a Ge vacancy near the SiO<sub>2</sub>/Ge(001) interface (0.8 Å into the Ge from interface 1, at a site bonded to 2 Ge + 2 O) was studied in HISS (remark: one site in one model; a nearby site is lower; a lower state of another sort isn't counted; includes a wider rearrangement of the stack; the carrier is trapped on other atoms nearby; not converged with the cell's size; the same calculation in HSE06 missed its lab check), where its U_eff (q = -1) equals 0.48 eV.
Within TASK, interstitial carbon near the 4H-SiC(1-100)/SiO<sub>2</sub> interface (0.6 Å into the amorphous SiO2 from interface 2, bonded to 1 O + 1 Si at charge +2, bonded to 3 Si at charge -2) (remark: one site in one model; the same calculation in HSE06 missed its lab check) is found to have a U_eff (q = +1) of 1.13 eV.
Within r2SCAN, V_O near the amorphous-Al<sub>2</sub>O<sub>3</sub>/ZnO(11-20) interface (2.4 Å into the ZnO from interface 2, at a site bonded to 4 Zn) (remark: one site in one model; not converged with the cell's size; the same calculation in HSE06 missed its lab check) is found to have a U_eff (q = +1) of -0.39 eV.
an Al vacancy close to the Si<sub>3</sub>N<sub>4</sub>/Al<sub>0.25</sub>Ga<sub>0.75</sub>N interface for the two polar orientations of Al<sub>0.25</sub>Ga<sub>0.75</sub>N (5.8 Å into the Al0.25Ga0.75N from interface 1, the metal face, (0001), of Al0.25Ga0.75N against Si3N4, at a site bonded to 4 N) was studied in TASK (remark: one site in one model; the same calculation in HSE06 missed its lab check), where its U_eff (q = -1) equals 0.41 eV and its U_eff (q = -2) equals 0.44 eV.